Calculated properties

With r2SCAN + a Boltzmann size-effect model, we obtain for LiPt7 (Fm-3m) ((111) top surface, current along [10-1], single crystal with fully diffuse surfaces) (remark: not checked against measurements; its bulk resistivity comes from a calculation that missed its lab check) a 295 K resistivity of a square nanowire, 5 nm × 5 nm cross-section of 19.4 uOhm cm, a 295 K resistivity of a square nanowire, 10 nm × 10 nm cross-section of 15.5 uOhm cm and a 295 K resistivity of a square nanowire, 20 nm × 20 nm cross-section of 13.3 uOhm cm. Calculations on gas-phase ligand exchange between Ta(CH3O)5 and AlH3 to form TaH(CH3O)4 and AlH2(CH3O) with PBE0-D3(BJ)//ωB97X-D3(BJ) (remark: not checked against measurements) yield a Δ_rH(298 K) of -9.8 kJ/mol. With ωB97M-V//ωB97X-D3(BJ), we obtain for the gas-phase electron-impact dissociative ionization Te(CF3)Cl + e⁻ → CF3⁺ + TeCl + 2e⁻ (remark: not checked against measurements) a thermochemical reaction threshold ΔE(0 K) of 11.01 eV. With B2GP-PLYP-D3(BJ)//ωB97X-D3(BJ), we obtain for the gas-phase dissociative ionization e⁻ + SiMeI → SiI + CH3⁺ + 2 e⁻ (remark: not checked against measurements) a thermochemical reaction threshold ΔE(0 K) of 12.71 eV. Calculations on Ti replacing Si at a (110) twin boundary in NiSi (MnP-type) (solute concentration per unit boundary area: 1.47 nm⁻²) with DFT-PBEsol (remark: not checked against measurements) yield a segregation energy relative to the equivalent site in bulk NiSi (negative if bound), most stable site of -0.93 eV. With LAK on r2SCAN geometries, we obtain for an In atom (neighbours O at 2.06, 2.07, 2.16, 2.22 and 2.25 Å; nearest metal In at 3.15 Å; 4.41 Å from the defect) at an O vacancy (charge +1; the missing O was bonded to 1 In, 1 Ga and 1 Zn; nearest metals Ga at 1.7 Å, Zn at 2.1 Å, In at 2.2 Å, Zn at 2.8 Å and Zn at 3.0 Å) in a-InGaZnO4 (remark: a learned potential made the glass; this form is never the stable one in HSE06) an integrated s spin density within the atom's PAW sphere of 0.002 electrons, an atomic p spin population (PAW sphere) of 0.002 electrons and an on-site d spin population (PAW sphere) of 0.001 electrons. Calculations on Hf-substituted Ruddlesden-Popper Sr3Ti2O7 (2 Hf on Ti sites per 2 f.u.) (lowest arrangement found, stress-free, space group Cc, the ideal Ruddlesden-Popper cell's axes a ≤ b, single domain at 0 K and fixed strain) with DFT-PBEsol (remark: the same calculation in r2SCAN+rVV10 missed its lab check; the cell is polar, so this may be a frozen ferroelectric's response) yield a smallest eigenvalue of the static dielectric tensor of 20.0, a middle principal value of the diagonalised static permittivity tensor of 44.5 and a largest eigenvalue of the static dielectric tensor of 48.4. Calculations on the decomposition of surface-bound SiHBr to surface-bound SiBr and hydrogen adatom on Mo(321) with r2SCAN+rVV10//rev-vdW-DF2 (remark: not checked against measurements) yield a Δ_rE for separately adsorbed species of 0.34 eV. With HSE06 on r2SCAN+rVV10 geometries, we obtain for the 180-degree domain wall lying in (010) in ferroelectric Pca21 Hf0.5Zr0.5O2 (with the tetragonal pattern kept and the polar layers shifted by half a cell, cations ordered in planes that alternate along c, at -3% biaxial strain across the polar axis) (remark: not checked against measurements) a calculated bandgap (of a single domain, on the supercell's k-mesh) of 5.62 eV, a calculated bandgap (with the walls, on the supercell's k-mesh) of 5.52 eV, a valence-band offset relative to a single domain of 0.10 eV and a conduction band edge relative to a single domain's of 0.00 eV. With r2SCAN+rVV10, we obtain for an O atom (in CO; bonded to C) of reacted W(CO)6 (split into C5O5W (on Ru) and CO (on Ru)) on Ru(0001) slab with an ordered (2×2) overlayer of O adatoms in threefold hcp positions (¼ monolayer) (adsorbate coverage of 0.99 per nm²) (remark: other products may be lower) an O-C bond distance of 1.15 Å and a perpendicular height above the outermost heavy atom of the adsorbate-free substrate of 1.8 Å. With PBEsol at r2SCAN's lattice, we obtain for the complex formed by O substituting for N and a Si antisite on the N site (O_N–Si_N) in β-trisilicon tetranitride (P6_3/m) (C1-symmetric defect with net charge -1) a defect bond length d_O-Si (shortest) of 1.610 Å. With DFT (r2SCAN), we obtain for the complex formed by P substituting for Si and a H interstitial defect (P_Si–H_i) in sinoite (disilicon dinitride oxide) (charge 0, C1 symmetry, atom: the defect's H, with 1 P as neighbours) a highest single-atom vibrational wavenumber with all other atoms frozen of 2305 1/cm, a second-highest vibrational wavenumber from the single-atom partial Hessian (all other atoms frozen) of 1380 1/cm and an Einstein wavenumber along the softest principal axis (all other atoms fixed) of 1221 1/cm. With one-shot HSE06 on r2SCAN+rVV10 orbitals and geometries, we obtain for a free-standing (101) slab of tetragonal (P42/nmc) Hf0.5Zr0.5O2 with 5 cation layers (indexed using lattice parameters 3.6, 3.6 and 5.2 Å, alternating planes of hafnium and zirconium, uptake of 4 HF per 45 Å² cell on each face) (remark: not checked against measurements) an energy of the uncleaved crystal above the bulk monoclinic phase (space group P21/c) of 125.9 meV per cation. Calculations on a Zn atom (neighbours O at 1.99, 2.05, 2.06 and 2.21 Å; H at 1.72 Å; nearest metal Zn at 2.91 Å; 1.72 Å from the defect) at interstitial H (charge -1; as H on metal; nearest metals Zn at 1.7 Å, Zn at 1.8 Å, Ga at 2.5 Å, Zn at 3.1 Å and Ga at 3.3 Å) in amorphous Ga-Zn oxide (Ga:Zn = 1:1) with HSE06 on r2SCAN geometries (remark: such values missed their lab check; a learned potential made the glass; usually not the lowest form at this charge) yield a C_Q (e²qQ/h) of ⁶⁷Zn of 24.3 MHz and an EFG asymmetry parameter η of 0.11. Calculations on an In atom (bonded to 6 O; 3.76 Å from the defect) at an O vacancy holding one H (charge +1; as H on metal; the missing O was bonded to 3 In and 1 Zn; nearest metals Zn at 1.9 Å, In at 2.1 Å, In at 2.2 Å, In at 2.4 Å and In at 3.6 Å) in amorphous In-Ga-Zn oxide (In:Ga:Zn = 4:1:1) with LAK on r2SCAN geometries (remark: such values missed their lab check, which had only other elements; a learned potential made the glass) yield an indium-115 quadrupolar coupling C_Q of -290 MHz. Calculations on gaseous In(SiH3)3⁻ (doublet, anion of: tris(silyl)indium) with ωB97X-D3(BJ) yield a ZPE of 1.964 eV. Calculations on Ga-doped wurtzite Al0.75Sc0.25N with Ga on 8.33% of cation sites (zero external stress, random alloy modelled by one Al32Sc12Ga4N48 SQS, no domain walls) with DFT (r2SCAN) (remark: the same calculation in r2SCAN+rVV10 missed its lab check) yield a 33 component of the piezoelectric strain tensor d of 12.6 pm/V, a 31 component of the piezoelectric strain tensor d of -4.8 pm/V, a 15 component of the piezoelectric strain tensor d of -2.5 pm/V and an effective thin-film piezoelectric constant d33,f, clamped in plane, along c of 7.96 pm/V. With r2SCAN+rVV10, we obtain for one Kr atom in a-SiCN:H (39 at.% H, Si36N22C28H54) (bottleneck of one cell, d(center–nearest atom) = 2 Å in the unperturbed host, guest–host d_min = 2.26 Å for Kr···H) (remark: not checked against measurements; the glass is a bond-switching model) an activation energy of permeability (peak of the lowest-barrier path across the glass, gas-phase reference) of 0.92 eV, a diffusion barrier (highest point on the lowest-barrier path through the glass, relative to the lowest-energy site) of 0.95 eV and a ΔZPE (permeation barrier) of 0.02 eV. With transition-state theory on rev-vdW-DF2//r2SCAN+rVV10, we obtain for the reaction [C5H9O2]* + HfCl4 → Cl* + [C5H9O2]HfCl3 at a full inhibitor layer of pivalic acid (bound by tBuCOOH + OH* → C5H9O2* + H2O; 2.8 per nm²) on a-SiO2 slab with 4.1 surface OH per nm² (cell footprint 1.45 nm², gas pressure set to 10 Pa) (remark: not checked against measurements; a higher saddle may lie on the way; one patch of a glass that a learned potential made; the slab has a lower form; with estimated vibrations) a log10 of the site-normalized net reaction rate in s⁻¹ at 150 °C, with competing channels neglected of -4.0, a log10 of the site-normalized net reaction rate in s⁻¹ at 250 °C, with competing channels neglected of -3.4 and a log10 of the site-normalized net reaction rate in s⁻¹ at 350 °C, with competing channels neglected of -3.0. With r2SCAN on r2SCAN+rVV10 geometries, we obtain for a surface Si atom (bonded to H and 2 Ge, and to Cl of the adsorbate; 0.8 Å above the adsorbate-free surface's top heavy atom) beside reacted ClF3 (split into Cl (on Si) and 3 × F (on Si)) on (2×1)-reconstructed Si0.5Ge0.5(100) with each dimer atom capped by a single H (adsorbate coverage of 0.82 per nm²) (remark: one random arrangement of the alloy; other products may be lower) a net Bader charge of the silicon atom in the ground state of 1.51 e and a Q_Bader of Si (final state, incl. core-hole charge) of 0.69 e. With RPBE//rev-vdW-DF2, we obtain for an adlayer of tmeda on Ni-terminated δ-Ni2Si(100) (axes b < a < c) (1.05 nm² cell, tmeda: tetramethylethylenediamine) (remark: not checked against measurements) a mean adsorption energy (per adsorbate, negative for favorable adsorption) at a surface density of 1.0 nm⁻² of -0.77 eV, a mean adsorption energy (per adsorbate, negative for favorable adsorption) at a surface density of 1.9 nm⁻² of -0.06 eV and a mean adsorption energy (per adsorbate, negative for favorable adsorption) at a surface density of 2.9 nm⁻² of 0.45 eV. With r2SCAN on r2SCAN+rVV10 geometries, we obtain for reacted SiF2 (inserted into a surface Si-Si bond) on 2×1-reconstructed Si(100) slab with both atoms of every dimer singly H-terminated (adsorbate coverage of 0.85 per nm²) (remark: other products may be lower) a ΔVL on adsorption with respect to the adsorbate-free substrate of 0.36 eV. With r2SCAN-D4//ωB97X-D3(BJ), we obtain for the gas-phase dissociative electron attachment e⁻ + SiF3(NH3) → SiF2(NH3)⁻ (as loosely held pieces) + F (remark: not checked against measurements) a thermochemical reaction threshold ΔE(0 K) of 4.52 eV. With CCSD(T)//ωB97X-D3(BJ), we obtain for the gas-phase dissociative electron attachment e⁻ + SiMe3F → SiMe2F + CH3⁻ (remark: not checked against measurements) a thermochemical reaction threshold ΔE(0 K) of 4.00 eV.